[HSE] corundum (alumina), Ca–vacancy defect pair (CaAl–VAl), charge -3, spin 1/2, about C1 symmetry, nucleus: Al with 6 O at 1.83 to 1.98 Å, 1.83 Å from the atom with the most spin (remark: the isotropic part lacks core polarization): smallest-magnitude principal value of the ²⁷Al hyperfine tensor = -25.0 MHz, intermediate-magnitude principal value of the ²⁷Al hyperfine tensor = -27.4 MHz, ²⁷Al principal hyperfine constant A_ii (largest in magnitude) = -27.9 MHz
[HSE] 2H-aluminum nitride, Ta dopant on an Al site (TaAl), charge +1, spin 1/2, about Cs symmetry, nucleus: Al with 4 N at 1.87 to 1.91 Å, 3.03 Å from the atom with the most spin (remark: the isotropic part lacks core polarization): smallest-magnitude principal value of the ²⁷Al hyperfine tensor = 38.3 MHz, intermediate-magnitude principal value of the ²⁷Al hyperfine tensor = 39.0 MHz, ²⁷Al principal hyperfine constant A_ii (largest in magnitude) = 42.1 MHz